With scalar-relativistic LDA, we obtain for an isolated system of one neutral nickel atom and one neutral zirconium atom (lowest electronic state found, head-on collision, vs. center-of-mass energy) (remark: not checked against measurements) a distance of closest approach (at 1 eV) of 1.543 Å, a distance of closest approach (at 3 eV) of 1.494 Å, a distance of closest approach (at 10 eV) of 1.381 Å, a distance of closest approach (at 30 eV) of 1.219 Å, a distance of closest approach (at 100 eV) of 1.000 Å and a distance of closest approach (at 300 eV) of 0.797 Å. With scalar-relativistic ωB97M-V, we obtain for an isolated system of one neutral nitrogen atom and one neutral platinum atom (lowest electronic state found, head-on collision, vs. center-of-mass energy) (remark: not checked against measurements; lacks spin-orbit coupling, which matters here) a distance of closest approach (at 1 eV) of 1.360 Å, a distance of closest approach (at 3 eV) of 1.315 Å, a distance of closest approach (at 10 eV) of 1.211 Å, a distance of closest approach (at 30 eV) of 1.062 Å and a distance of closest approach (at 100 eV) of 0.860 Å. With scalar-relativistic PBE0, we obtain for an isolated system of one neutral selenium atom and one neutral iodine atom (lowest electronic state found, head-on collision, vs. center-of-mass energy) (remark: not checked against measurements) a distance of closest approach (at 1000 eV) of 0.677 Å and a distance of closest approach (at 3000 eV) of 0.476 Å. Calculations on an isolated system of one neutral sulfur atom and one neutral tellurium atom (lowest electronic state found, head-on collision, vs. center-of-mass energy) with scalar-relativistic Hartree-Fock (remark: not checked against measurements; the basis may hold a barely bound electron too tightly) yield a distance of closest approach (at 3000 eV) of 0.3904 Å. Calculations on an isolated system of one neutral vanadium atom and one neutral silver atom (lowest electronic state found, head-on collision, vs. center-of-mass energy) with scalar-relativistic Hartree-Fock (remark: not checked against measurements) yield a distance of closest approach (at 1 eV) of 2.197 Å, a distance of closest approach (at 3 eV) of 1.971 Å, a distance of closest approach (at 10 eV) of 1.659 Å, a distance of closest approach (at 30 eV) of 1.365 Å, a distance of closest approach (at 100 eV) of 1.059 Å and a distance of closest approach (at 300 eV) of 0.819 Å. Calculations on an isolated system of one neutral potassium atom and one neutral cadmium atom (lowest electronic state found, head-on collision, vs. center-of-mass energy) with scalar-relativistic Hartree-Fock (remark: not checked against measurements) yield a distance of closest approach (at 1 eV) of 2.766 Å, a distance of closest approach (at 3 eV) of 2.286 Å, a distance of closest approach (at 10 eV) of 1.795 Å, a distance of closest approach (at 30 eV) of 1.434 Å, a distance of closest approach (at 100 eV) of 1.090 Å and a distance of closest approach (at 300 eV) of 0.825 Å. Calculations on an isolated system of one neutral calcium atom and one neutral arsenic atom (lowest electronic state found, head-on collision, vs. center-of-mass energy) with scalar-relativistic CCSD(T) (remark: not checked against measurements) yield a distance of closest approach (at 1 eV) of 2.107 Å, a distance of closest approach (at 3 eV) of 1.914 Å, a distance of closest approach (at 10 eV) of 1.621 Å, a distance of closest approach (at 30 eV) of 1.328 Å, a distance of closest approach (at 100 eV) of 1.035 Å and a distance of closest approach (at 300 eV) of 0.768 Å. Calculations on an isolated system of one neutral cesium atom and one neutral lutetium atom (lowest electronic state found, head-on collision, vs. center-of-mass energy) with scalar-relativistic r²SCAN (remark: not checked against measurements) yield a distance of closest approach (at 1000 eV) of 0.744 Å and a distance of closest approach (at 3000 eV) of 0.550 Å. Calculations on an isolated system of one neutral xenon atom and one neutral iridium atom (lowest electronic state found, head-on collision, vs. center-of-mass energy) with scalar-relativistic Hartree-Fock (remark: not checked against measurements; lacks spin-orbit coupling, which matters here) yield a distance of closest approach (at 1 eV) of 2.632 Å, a distance of closest approach (at 3 eV) of 2.234 Å, a distance of closest approach (at 10 eV) of 1.865 Å, a distance of closest approach (at 30 eV) of 1.586 Å and a distance of closest approach (at 100 eV) of 1.290 Å. Calculations on an isolated system of one neutral hydrogen atom and one neutral nickel atom (lowest electronic state found, head-on collision, vs. center-of-mass energy) with scalar-relativistic ωB97M-V (remark: not checked against measurements) yield a distance of closest approach (at 1 eV) of 0.978 Å, a distance of closest approach (at 3 eV) of 0.910 Å, a distance of closest approach (at 10 eV) of 0.771 Å, a distance of closest approach (at 30 eV) of 0.600 Å, a distance of closest approach (at 100 eV) of 0.4194 Å and a distance of closest approach (at 300 eV) of 0.2813 Å. With scalar-relativistic PBE0, we obtain for an isolated system of one neutral germanium atom and one neutral bismuth atom (lowest electronic state found, head-on collision, vs. center-of-mass energy) (remark: not checked against measurements; lacks spin-orbit coupling, which matters here) a distance of closest approach (at 1 eV) of 1.934 Å, a distance of closest approach (at 3 eV) of 1.847 Å, a distance of closest approach (at 10 eV) of 1.671 Å, a distance of closest approach (at 30 eV) of 1.448 Å and a distance of closest approach (at 100 eV) of 1.177 Å. Calculations on an isolated system of one neutral molybdenum atom and one neutral iridium atom (lowest electronic state found, head-on collision, vs. center-of-mass energy) with scalar-relativistic CCSD(T) (remark: not checked against measurements; lacks spin-orbit coupling, which matters here) yield a distance of closest approach (at 1 eV) of 1.701 Å, a distance of closest approach (at 3 eV) of 1.653 Å, a distance of closest approach (at 10 eV) of 1.543 Å, a distance of closest approach (at 30 eV) of 1.385 Å and a distance of closest approach (at 100 eV) of 1.167 Å. Calculations on an isolated system of one neutral fluorine atom and one neutral manganese atom (lowest electronic state found, head-on collision, vs. center-of-mass energy) with scalar-relativistic MP2 (remark: not checked against measurements) yield a distance of closest approach (at 1000 eV) of 0.3898 Å and a distance of closest approach (at 3000 eV) of 0.2424 Å. With scalar-relativistic ωB97M-V, we obtain for an isolated pair of neutral I and W atoms (lowest electronic state found, head-on collision, by centre-of-mass energy) (remark: not checked against measurements; lacks spin-orbit coupling, which matters here) a distance of closest approach (at 1 eV) of 2.049 Å, a distance of closest approach (at 3 eV) of 1.966 Å, a distance of closest approach (at 10 eV) of 1.790 Å, a distance of closest approach (at 30 eV) of 1.566 Å and a distance of closest approach (at 100 eV) of 1.275 Å. With scalar-relativistic LDA, we obtain for an isolated system of one neutral aluminum atom and one neutral yttrium atom (lowest electronic state found, head-on collision, vs. center-of-mass energy) (remark: not checked against measurements) a distance of closest approach (at 1000 eV) of 0.506 Å and a distance of closest approach (at 3000 eV) of 0.3314 Å. Calculations on an isolated system of one neutral germanium atom and one neutral molybdenum atom (lowest electronic state found, head-on collision, vs. center-of-mass energy) with scalar-relativistic CCSD(T) (remark: not checked against measurements) yield a distance of closest approach (at 1000 eV) of 0.616 Å. Calculations on an isolated pair of neutral Sr and Tl atoms (lowest electronic state found, head-on collision, by centre-of-mass energy) with scalar-relativistic r²SCAN (remark: not checked against measurements) yield a distance of closest approach (at 300 eV) of 0.980 Å, a distance of closest approach (at 1000 eV) of 0.729 Å and a distance of closest approach (at 3000 eV) of 0.529 Å. With scalar-relativistic Hartree-Fock, we obtain for an isolated system of one neutral beryllium atom and one neutral chromium atom (lowest electronic state found, head-on collision, vs. center-of-mass energy) (remark: not checked against measurements) a distance of closest approach (at 1000 eV) of 0.287 Å and a distance of closest approach (at 3000 eV) of 0.1687 Å. With scalar-relativistic PBE0, we obtain for an isolated system of one neutral titanium atom and one neutral lanthanum atom (lowest electronic state found, head-on collision, vs. center-of-mass energy) (remark: not checked against measurements) a distance of closest approach (at 1 eV) of 1.866 Å, a distance of closest approach (at 3 eV) of 1.771 Å, a distance of closest approach (at 10 eV) of 1.603 Å, a distance of closest approach (at 30 eV) of 1.383 Å, a distance of closest approach (at 100 eV) of 1.106 Å and a distance of closest approach (at 300 eV) of 0.859 Å. Calculations on an isolated system of one neutral zirconium atom and one neutral platinum atom (lowest electronic state found, head-on collision, vs. center-of-mass energy) with scalar-relativistic CCSD(T) (remark: not checked against measurements) yield a distance of closest approach (at 300 eV) of 0.955 Å. With scalar-relativistic r²SCAN, we obtain for an isolated system of one neutral germanium atom and one neutral platinum atom (lowest electronic state found, head-on collision, vs. center-of-mass energy) (remark: not checked against measurements; lacks spin-orbit coupling, which matters here) a distance of closest approach (at 1 eV) of 1.690 Å, a distance of closest approach (at 3 eV) of 1.645 Å, a distance of closest approach (at 10 eV) of 1.535 Å, a distance of closest approach (at 30 eV) of 1.369 Å, a distance of closest approach (at 100 eV) of 1.139 Å and a distance of closest approach (at 300 eV) of 0.908 Å. With scalar-relativistic ωB97M-V, we obtain for an isolated system of one neutral lutetium atom and one neutral bismuth atom (lowest electronic state found, head-on collision, vs. center-of-mass energy) (remark: not checked against measurements; lacks spin-orbit coupling, which matters here) a distance of closest approach (at 1 eV) of 2.167 Å, a distance of closest approach (at 3 eV) of 2.058 Å, a distance of closest approach (at 10 eV) of 1.848 Å, a distance of closest approach (at 30 eV) of 1.594 Å and a distance of closest approach (at 100 eV) of 1.294 Å. Calculations on an isolated system of one neutral zirconium atom and one neutral technetium atom (lowest electronic state found, head-on collision, vs. center-of-mass energy) with scalar-relativistic CCSD(T) (remark: not checked against measurements; less sure, as one determinant describes the pair poorly) yield a distance of closest approach (at 1 eV) of 1.619 Å, a distance of closest approach (at 3 eV) of 1.574 Å, a distance of closest approach (at 10 eV) of 1.475 Å and a distance of closest approach (at 3000 eV) of 0.4732 Å. With scalar-relativistic PBE0, we obtain for an isolated system of one neutral tellurium atom and one neutral platinum atom (lowest electronic state found, head-on collision, vs. center-of-mass energy) (remark: not checked against measurements; lacks spin-orbit coupling, which matters here) a distance of closest approach (at 1 eV) of 1.892 Å, a distance of closest approach (at 3 eV) of 1.834 Å, a distance of closest approach (at 10 eV) of 1.699 Å, a distance of closest approach (at 30 eV) of 1.514 Å and a distance of closest approach (at 100 eV) of 1.266 Å. Calculations on an isolated pair of neutral La and Os atoms (lowest electronic state found, head-on collision, by centre-of-mass energy) with scalar-relativistic LDA (remark: not checked against measurements) yield a distance of closest approach (at 1000 eV) of 0.763 Å and a distance of closest approach (at 3000 eV) of 0.565 Å. With scalar-relativistic MP2, we obtain for an isolated system of one neutral cobalt atom and one neutral yttrium atom (lowest electronic state found, head-on collision, vs. center-of-mass energy) (remark: not checked against measurements; less sure, as one determinant describes the pair poorly; far from CCSD(T), as second order isn't enough) a distance of closest approach (at 1 eV) of 1.448 Å, a distance of closest approach (at 3 eV) of 1.417 Å and a distance of closest approach (at 10 eV) of 1.335 Å. Calculations on an isolated system of one neutral yttrium atom and one neutral lead atom (lowest electronic state found, head-on collision, vs. center-of-mass energy) with scalar-relativistic ωB97M-V (remark: not checked against measurements) yield a distance of closest approach (at 300 eV) of 0.991 Å, a distance of closest approach (at 1000 eV) of 0.738 Å and a distance of closest approach (at 3000 eV) of 0.535 Å. With scalar-relativistic MP2, we obtain for an isolated system of one neutral nitrogen atom and one neutral mercury atom (lowest electronic state found, head-on collision, vs. center-of-mass energy) (remark: not checked against measurements) a distance of closest approach (at 1000 eV) of 0.4798 Å and a distance of closest approach (at 3000 eV) of 0.3209 Å. With scalar-relativistic MP2, we obtain for an isolated system of one neutral xenon atom and one neutral lanthanum atom (lowest electronic state found, head-on collision, vs. center-of-mass energy) (remark: not checked against measurements) a distance of closest approach (at 1 eV) of 2.756 Å, a distance of closest approach (at 3 eV) of 2.447 Å, a distance of closest approach (at 10 eV) of 2.079 Å, a distance of closest approach (at 30 eV) of 1.747 Å, a distance of closest approach (at 1000 eV) of 0.753 Å and a distance of closest approach (at 3000 eV) of 0.539 Å. With scalar-relativistic PBE0, we obtain for an isolated pair of neutral C and Y atoms (lowest electronic state found, head-on collision, by centre-of-mass energy) (remark: not checked against measurements) a distance of closest approach (at 1 eV) of 1.417 Å, a distance of closest approach (at 3 eV) of 1.353 Å, a distance of closest approach (at 10 eV) of 1.215 Å, a distance of closest approach (at 30 eV) of 1.039 Å, a distance of closest approach (at 100 eV) of 0.817 Å and a distance of closest approach (at 300 eV) of 0.603 Å. Calculations on an isolated system of one neutral beryllium atom and one neutral gallium atom (lowest electronic state found, head-on collision, vs. center-of-mass energy) with scalar-relativistic PBE0 (remark: not checked against measurements) yield a distance of closest approach (at 1000 eV) of 0.3023 Å and a distance of closest approach (at 3000 eV) of 0.1835 Å. Calculations on an isolated system of one neutral manganese atom and one neutral gallium atom (lowest electronic state found, head-on collision, vs. center-of-mass energy) with scalar-relativistic LDA (remark: not checked against measurements) yield a distance of closest approach (at 1 eV) of 1.755 Å, a distance of closest approach (at 3 eV) of 1.649 Å, a distance of closest approach (at 10 eV) of 1.458 Å, a distance of closest approach (at 30 eV) of 1.239 Å, a distance of closest approach (at 100 eV) of 0.979 Å and a distance of closest approach (at 300 eV) of 0.751 Å.